Compound & Symmetry & Case & Functional & Remark & Net spin on the atom (in its Voronoi cell) [electrons] \\
\hline
monoclinic HfO2 & P21/c & Mg on Hf's site next to Ti on Hf's site, charge -1, spin 1/2, about C1 symmetry, nucleus: Hf with 7 O at 2.05 to 2.23 Å, 2.23 Å from the atom with the most spin & DD-PBE0 on HSE06 geometries & this charge is never the stable one & -0.012 \\
zinc blende SiC & - & Cu$_{\mathrm{Si}}$ defect, 3C polytype, charge -1, spin 1, about C3v symmetry, nucleus: Si with 4 C at 1.86 to 1.90 Å, 3.06 Å from the atom with the most spin, mean of 6 alike & r2SCAN on HSE06 geometries & - & 0.012 \\